Within RPBE, Ti2Hf3N5 in R-3m is found to have a calculated band gap of 0.0 eV.
Mo2SSe3 in P-3m1 (+1.6% biaxial strain in the (0001) plane, other dimensions held) was studied in HSE06@PBE, where its calculated band gap equals 0.9 eV.
Within rSCAN, Mo4SSeTe6 in P3m1 (remark: doubtful: the gap is so narrow that the bands may be crossed or inverted) is found to have a calculated band gap of 0.1 eV.
Within AM05, AlInO3 in R3m (-1% biaxial strain in the (11-20) plane) is found to have a calculated band gap of 2.1 eV.
HfPdO3 in R-3 was studied in r2SCAN meta-GGA, where its calculated band gap equals 0.0 eV.
Within TPSS, rocksalt EuS (+1.6% uniaxial strain along [111]) is found to have a calculated band gap of 0.0 eV. When unstrained EuS (Fm-3m) is measured, the band gap is 1.65 eV.
Within PBE0@PBE, ZrHfO4 in Pc is found to have a calculated band gap of 6.7 eV.
Within DFT-LDA, NbTaZrN3 in Imm2 (+2.4% biaxial strain in the (001) plane, other dimensions held) is found to have a calculated band gap of 0.0 eV.